We ran r2SCAN meta-GGA on tetragonal Ba2LaAu2Zn in P4/mmm, no. 123 and found that its enthalpy of formation is -0.6 eV/atom.